RPBE//r2SCAN+rVV10 gives the reaction O-Ni(acac)* + H2O → O-Ni(OH)* + Hacac (co-reactant's ligand exchange; following O-H* + Ni(acac)2 → O-Ni(acac)* + Hacac; the grafted Ni is bonded to one O and one OH of the surface) on α-cristobalite SiO₂(101) surface with a single-silanol density of 4.9 nm⁻² (surface cell area 1.63 nm²) (remark: not checked against measurements) an E_ads of the unreacted molecule (negative = bound) of -0.23 eV, a reaction energy from separated reactants to separated products of 1.13 eV and a reaction energy from separated reactants to separated products, best site found of 0.48 eV.